Formula & System & Theory & Remark & Minimum principal static relative permittivity & Intermediate principal component of the diagonalized static dielectric tensor & Largest principal static dielectric constant \\
\hline
Mg-alloyed SrZrO3 perovskite with 1 Mg on the Sr sublattice per 8 formula units & stress-free, space group Pm, pseudocubic axes a ≤ b ≤ c, single domain at 0 K and fixed strain & DFT (PBEsol) & the same calculation in r2SCAN+rVV10 missed its lab check; the cell is polar, so this may be a frozen ferroelectric's response & 29.4 & 33.9 & 34.9 \\
Zn/Nb-substituted CaTiO3 in the perovskite structure (1 Ti-site Zn and 2 Ti-site Nb per 8 f.u.) & lowest arrangement found, stress-free, space group P1, pseudocubic axes a ≤ b ≤ c, single domain at 0 K and fixed strain & DFT (PBEsol) & the same calculation in r2SCAN+rVV10 missed its lab check; the cell is polar, so this may be a frozen ferroelectric's response; r2SCAN+rVV10 overestimates undoped CaTiO3's permittivity & 117 & 161 & 237 \\